DFT results

Compound, Space group, System, Theory, Remark, Surface formation energy [J/m²]
(100)-oriented monoclinic NiAu5 surface, #12, film 4.4 angstroms in thickness, GGA-PBEsol, doubtful: the cell's symmetry or starting geometry may have kept it from a lower structure, 1.34
(100)-oriented monoclinic TaPt5 surface, #12, film 12.6 angstroms in thickness, EAM (force field), -, 2.09